Compound & Case & Functional & H···N distance to the nearest acceptor that the N–H bond points toward [Å] & N···N separation in the N–H···N contact with the nearest acceptor that the bond faces [Å] & ∠N–H···N (nearest acceptor faced by N–H) [degrees] \\
\hline
AlN & H_i–N_i, charge +1, C1 symmetry, atom: the defect's H, with 1 N as neighbours & r²SCAN & 2.05 & 2.95 & 145 \\